When zirconium incorporated on the scandium sublattice (site 3 of 3) in Sc3Zn2InO8 (space group Cm) (sublattice concentration 1/6) is calculated with r²SCAN, the substitution energy is 1.70 eV.

When the LaCu2Ge2 (100) surface (space group I4/mmm) (6.4 Å thin film) is calculated with PBE, the DOS within ~0.2 eV of EF is 0.567 states/eV per atom.

We ran HSEsol on CuPt-ordered In2PAs (space group R3m) and found that its calculated Eg is 0.77 eV.

We ran PBEsol on the Mo2AsP (100) surface (space group Pmn21) (8.2 Å thin film) and found that its mean NN distance is 2.409 Å, its z_max − z_min of the slab's atomic positions is 6.746 Å and its minimum distance between any two atoms is 2.314 Å.

We ran PBE+D3(BJ) on sulfur incorporated on the selenium sublattice (site 4 of 6) in HfTaSe3Te (space group Pm) (sublattice concentration 1/12) and found that its DOS within ~0.4 eV of EF is 0.411 states/eV per atom.

We ran PBEsol on the CoCu (11-20) surface (space group P-6m2) (4.9 Å thin film) and found that its specific surface energy is 2.30 J m⁻².

When tin incorporated on the indium sublattice in K2NaInP2 (space group C2/c) (sublattice concentration 1/4) is calculated with SevenNet-0 (machine-learned potential), the substitution energy is 0.20 eV.

We ran r²SCAN on lanthanum incorporated on the zirconium sublattice in HfZrO4 (space group Pc) (sublattice concentration 1/4) (remark: doubtful) and found that its substitution energy is 3.58 eV.

When a (010)-oriented film of NbV (roughly 14 Å in thickness, a {110} face of the cubic parent, outermost vanadium substituted with tungsten) is calculated with PBEsol, the work function Φ is 4.76 eV.

We ran RPBE on an isolated sheet of ScTeCl (+1% in-plane biaxial strain) (remark: doubtful) and found that its ionization potential (IP) is 4.61 eV.

When silicon incorporated on the aluminum sublattice (site 1 of 3) in tohdite (HAl5O8) (sublattice concentration 1/10) is calculated with r²SCAN, the net spin magnetic moment per cell is 1 μ_B.

We ran optB88-vdW on the Hf2ZrC3 (10-10) surface (space group P-3m1) (11.3 Å thin film) and found that its DOS within ~0.2 eV of EF is 0.481 states/eV per atom.

When Bi3SbTe6 (space group Cm) is calculated with PBE+D3(BJ), the cell length a is 20.29 Å, the lattice constant b is 4.357 Å, the lattice constant c is 7.553 Å, the D_calc is 7.590 g cm⁻³, the mean NN distance is 3.068 Å and the lattice angle β of the conventional cell is 97.10 °.

When an isolated sheet of ZrSnS4 (space group P2/m) (3-layer-thick film) is calculated with r²SCAN+D3(BJ), the ionization potential (IP) is 6.90 eV.

When Na2Ge2Se5 (space group Cmcm) is calculated with PBE+D3(BJ) (remark: doubtful: it includes the strain energy of another functional's geometry), the E_form is -0.58 eV/atom.

We ran B3LYP on Si2GeSn (space group P-4m2) and found that its calculated largest spacing between adjacent energy levels near the Fermi level is 1.092 eV and its calculated energy of the lowest unoccupied state relative to the highest occupied state is 1.092 eV.

When silver incorporated on the palladium sublattice in PdAu2In3 (space group Cmmm) (sublattice concentration 1/6) is calculated with PET-OMAD-S (machine-learned potential) (remark: doubtful: it relaxed to a cell whose proportions differ from the given one's by over 8%), the substitution energy is 0.44 eV.

When AgSe (space group F-43m) is calculated with PBE, the DOS within ~0.2 eV of EF is 0.859 states/eV per atom and the mean magnitude of the group velocity on the Fermi surface is 5.207 10⁵ m/s.

When the YB4 (100) surface (space group P4/mbm) (14.0 Å thin film) is calculated with PET-OMat-S (machine-learned potential), the specific surface energy is 2.24 J m⁻².

We ran r²SCAN on InTaS2Se2 (space group P21/c) and found that its E_form is -0.64 eV/atom.

When a sheet of SnPtS4 (space group C2/m) (1 layer) is calculated with rev-vdW-DF2, the calculated minimum direct band gap is 1.689 eV.

We ran rSCAN on the (001) surface of rock-salt ScP (space group Fm-3m) (5.3 Å film) (remark: doubtful) and found that its DOS within ~0.2 eV of EF is 0.038 states/eV per atom.

When Ge3N4 (phase not stated) is measured, the formation enthalpy is -0.0935 eV/atom (298 K). When beta-Ge3N4 is calculated with SevenNet-l3i5 (machine-learned potential), the E_form is -0.09 eV/atom.

We ran PBE on the Cd2SnO4 (010) surface (space group Pbam) (9.9 Å thin film) (remark: doubtful: it includes the strain energy of another functional's geometry) and found that its specific surface energy is 1.04 J m⁻².